Simulation summary

| Crystal | Space group | System | Theory | Result |
|---|---|---|---|---|
| K₂Cd₂STeSe | Cm | +1.5% (001) biaxial strain | HSE06 hybrid DFT | distance from Se to its farthest first-shell neighbor 2.745 Å; (001) out-of-plane strain -1.256 % |
| Hg5ZnS4TeSe | Pm | at 0.5 GPa | r2SCAN meta-GGA | distance from Se to its farthest first-shell neighbor 2.683 Å; volumetric change -0.886 % |